Calculated properties

crystal, space group, method, ΔH_mix relative to Sc2Ni2Se7 (Fd-3m) and Sc2Pt2Se7 (Fd-3m) [meV atom⁻¹]
rhombohedral Sc4Ni3PtSe14, "R-3m, no. 166", r2SCAN meta-GGA, 3.935